Simulation summary

ring opening of adsorbed cyclo[CH(CH₃)CH₂N(CH₃)₂SiO] to SiN(CH₂CH(CH₃)(O))(CH₃)₂* on Ni(111)
functional: rev-vdW-DF2
Si-O distance in the transition state (breaking bond): 2.50 Å
magnitude of the transition state's imaginary frequency (rigid slab): 68 cm-1
net Bader charge on the adsorbate in the transition state: 0.47 e
zero-point correction to the forward barrier: -0.03 eV